Computed values

ZnAu5Cu6 (No. 71)
functional: r2SCAN meta-GGA
volume: 14 Å³ per atom

pyrite-type PdN2 (No. 205)
functional: r2SCAN meta-GGA
bulk over shear modulus: 1.64
longitudinal sound speed: 4.18 km/s
transverse sound speed: 2.42 km/s
mean sound speed: 2.69 km/s
Debye temperature: 364 K
minimum lattice thermal conductivity: 1.0 W/(m K)

CsCmO3 (No. 221)
functional: r2SCAN meta-GGA
states at the Fermi level: 0.76 per eV per atom

CsBiSe2O8 (No. 148)
functional: r2SCAN meta-GGA
mean Bader basin volume (Cs): 37.3 Å³
mean Bader basin volume (Bi): 17.9 Å³
mean Bader basin volume (Se): 8.7 Å³
mean Bader basin volume (O): 17.9 Å³

Au5Zn2 (Ibam)
functional: r2SCAN meta-GGA
states at the Fermi level per eV per atom of its element (Au 5d): 0.059
states at the Fermi level per eV per atom of its element (Zn 3d): 0.005

Pt5Rh6Ni (No. 71)
functional: r2SCAN meta-GGA
states at the Fermi level per eV per atom of its element (Ni 3d): 1.26
states at the Fermi level per eV per atom of its element (Rh 4d): 1.56
states at the Fermi level per eV per atom of its element (Pt 5d): 1.05

SrBaSeF2 (No. 99)
functional: r2SCAN+rVV10
electron density of states mass: 0.48 m_e
effective density of conduction states at 300 K: 8.4e+18 per cm³
distance to the next conduction band: 0.92 eV
hole mass: 1.3 m_e
hole density of states mass: 4.4 m_e
effective density of valence states at 300 K: 2.3e+20 per cm³

Mn3Si2Te6 (P-31c)
functional: r2SCAN+rVV10
mean Bader charge (Mn): 1.01 e
mean Bader charge (Si): 0.71 e
mean Bader charge (Te): -0.74 e

La4PTe3 (R-3m)
functional: r2SCAN+rVV10
colour CIELAB (L*): 49
colour CIELAB (a*): -3
colour CIELAB (b*): -10
colour CIELAB (C*): 11

In2BiLiCl6 (No. 14)
functional: r2SCAN+rVV10
mean Bader charge (Li): 0.92 e
mean Bader charge (Bi): 1.76 e
mean Bader charge (In): 0.82 e
mean Bader charge (Cl): -0.72 e

C7H8ClCuN3O2 (No. 2)
functional: r2SCAN+rVV10
elastic constant (C45): 1.2 GPa
elastic constant (C46): 2.6 GPa
elastic constant (C56): 1.7 GPa

pyrophanite (TiMnO3)
functional: r2SCAN meta-GGA
mean spins with what they induce (Mn): 4.95 μB